DFT results

## bare (-111) surface of monoclinic ZrO2, O atom (bonded to 2 H, and to Zr of the surface; donating an H bond to O) of intact adsorbed H2O, surface coverage 0.75 nm⁻²
r2SCAN ΔSCF on r2SCAN+rVV10 geometries results
remark: its lab check passed, but had no case like this; at best metastable, as a reacted form is lower
binding energy Eb of the oxygen 1s level with respect to the vacuum level of the surface without adsorbates (calibrated to one measured line): 538.20 eV
O 1s relative binding energy (substrate line set to zero): 3.05 eV
O 1s BE shift from the substrate line (initial-state part only): 1.21 eV
O 1s XPS shift due to final-state effects, measured from the substrate's own peak: 1.84 eV

## N diffusion along the Σ13 (31-40)[0001] symmetric tilt grain boundary in hcp Ru
DFT-r2SCAN results
remark: this method missed its lab check
diffusion barrier of interstitial N along [0001]: 0.54 eV
diffusion barrier of interstitial N along [5-720]: 1.75 eV